Simulation summary

tetragonal Cl6 Cs2 Cu1 Zn1 (space group I4/mmm) | r2SCAN+U+rVV10 | mean Bader basin volume (Cs) 34.2 Å³ | mean Bader basin volume (Cu) 11.5 Å³ | mean Bader basin volume (Zn) 11.2 Å³ | mean Bader basin volume (Cl) 27.8 Å³
tetragonal Ca1 Co1 Ga1 (space group P4/nmm) | r²SCAN | volume 20.1 Å³/atom
monoclinic As3 Mg2 P1 Si2 (space group C2) | r²SCAN | electron density of states mass 0.35 m_e | effective density of conduction states at 300 K 5.3e+18 per cm³ | distance to the next conduction band 0.94 eV | hole mass 0.45 m_e | hole density of states mass 0.44 m_e | effective density of valence states at 300 K 7.2e+18 per cm³
triclinic Ag6 Ga2 In1 (space group P-1) | r²SCAN | electrons per atom (filled shells, Ga 4s) 1.4 | band centre from the Fermi level (filled shells, Ga 4s) -6.47 eV | electrons per atom (filled shells, Ga 4p) 2.5 | band centre from the Fermi level (filled shells, Ga 4p) -3.44 eV
monoclinic Cd5 Li2 O5 (space group C2/m) | r²SCAN | colour CIELAB (L*) 53 | colour CIELAB (a*) -3 | colour CIELAB (b*) -1 | colour CIELAB (C*) 3
LiLaSb2 (space group P4/nmm) | r2SCAN+rVV10 | permittivity at 633 nm (ε1) 7.6 | permittivity at 633 nm (ε2) 9.5
Sc6GeSi2Se3 (space group C2/m) | r²SCAN | field gradient Vzz (Ge) -1.96 ×10²¹ V/m² | field gradient's asymmetry (Ge) 0.38 | quadrupole coupling size (Ge) 9.27 MHz | highest NQR line (Ge) 1.53 MHz | field gradient Vzz (Si) -0.72 ×10²¹ V/m² | field gradient's asymmetry (Si) 0.08
monoclinic Au2 Ba6 O1 Rh1 (space group P2_1/c) | r²SCAN | resistivity times mean free path along worst axis 47.8 ×10⁻¹⁶ Ω m²
rhombohedral Cu2 La3 Rh7 (space group R-3m) | r²SCAN | permittivity at 633 nm (ε1) -7.3 | permittivity at 633 nm (ε2) 27
tetragonal Al8 Cu4 Zr1 (space group I4/mmm) | r²SCAN | electrons per atom (filled shells, Zr 4d) 3.4 | band centre from the Fermi level (filled shells, Zr 4d) -2.40 eV | electrons per atom (filled shells, Cu 3d) 9.7 | band centre from the Fermi level (filled shells, Cu 3d) -4.65 eV | electrons per atom (filled shells, Al 3p) 2.4 | band centre from the Fermi level (filled shells, Al 3p) -4.65 eV
rhombohedral Cu1 La1 Ni2 (space group R-3m) | r²SCAN | mean Bader charge (La) 1.24 e | mean Bader charge (Ni) -0.47 e | mean Bader charge (Cu) -0.30 e
monoclinic Al2 Ni4 Zr1 (space group P2_1/m) | r²SCAN | formation energy -0.51 eV/atom
Y5Bi4Te (space group Immm) | r2SCAN+rVV10 | unscreened plasma energy of free electrons 3.10 eV | least unscreened plasma energy over polarisations 3.00 eV | lowest plasmon 0.79 eV | width of clear window above plasmon 0.00 eV | sunlight absorbed by an opaque piece 61 % | daylight through a 10 nm film 33 %
tetragonal As2 F2 O1 Sr2 Ti2 (space group I4/mmm) | r2SCAN shifted to the HSE06 gap | computed onset above band gap 0.17 eV | onset of direct absorption at 10 per μm 0.75 eV | direct absorption at 589 nm 21 per μm | efficiency of an ideal solar cell 0.5 μm thick by direct absorption 14.6 %
TaNiB (space group P21/m) | r²SCAN | volume 10.9 Å³/atom
orthorhombic Bi1 C1 La3 (space group Pnma) | r2SCAN+rVV10 | computed band gap with spin-orbit coupling 0.00 eV
rhombohedral La8 S1 Sb3 Te4 (space group R-3m) | r2SCAN+rVV10 | width of hyperbolic range 0.00 eV | mean interband ε2 from 800 to 2500 nm 5.8
monoclinic strontium tetrachloroaluminate (SrAl2Cl8) (space group P2/c) | r2SCAN+rVV10 | electrons per atom (filled shells, Al 3p) 1.5 | electrons per atom (filled shells, Cl 3p) 5.5 | band centre from the valence band top (filled shells, Cl 3p) -1.37 eV
monoclinic C2H14N2Nd2O16S4 (space group P2_1/c) | HSE (remark: 4f levels left out) | computed band gap 6.40 eV
monoclinic As1 H1 Rb2 Zn1 (space group P2_1/m) | HSE | computed least direct gap 2.40 eV | computed band gap with spin-orbit coupling 2.32 eV
hexagonal In3 La1 Ni2 (space group P6/mmm) | r²SCAN | reflectance (450 nm) 42 % | reflectance (550 nm) 49 % | reflectance (633 nm) 55 % | reflectance (650 nm) 56 %
tetragonal Mg1 Ni14 W1 (space group P4/mmm) | r²SCAN | resistivity times mean free path along worst axis 23.4 ×10⁻¹⁶ Ω m² | spin polarisation of current 41 %
tetragonal Ga2 Sb1 Sn1 (space group I-42d) | r2SCAN+rVV10 | interband ε2 (0.5 eV) 22 | interband ε2 (0.75 eV) 14 | interband ε2 (1 eV) 14 | interband ε2 (1.25 eV) 11 | interband ε2 (1.5 eV) 5.5 | interband ε2 (2 eV) 6.8
NbCoPt2 (space group Pmmn) | r²SCAN | mean Bader charge (Nb) 1.59 e | mean Bader charge (Co) 0.24 e | mean Bader charge (Pt) -0.91 e